DFT results

magnesium at the coincidence-lattice interface of molybdenum (110) with the nitrogen-terminated (0001) face of WC-type TaN (1 solute per 1.05 nm², 15:14 surface unit cell match, twist angle 0.4°, TaN strain 1.4% and -0.7%) was studied in r²SCAN (remark: not checked against measurements; an idealized interface, with no sites tried inside the TaN; the fracture surfaces are metastable), where its free-surface segregation energy, solute on the TaN fracture surface, referenced to a substitutional site in bulk molybdenum (negative if bound) equals -3.24 eV.

Au at the Σ19 symmetric tilt grain boundary of bcc Mo with boundary plane (116) and tilt axis [1-10] (1 solute atom per 0.61 nm²) was studied in r²SCAN (remark: not checked against measurements), where its surface segregation energy from a substitutional site in bulk Mo, solute left at its as-cleaved site (negative if bound) equals -2.06 eV.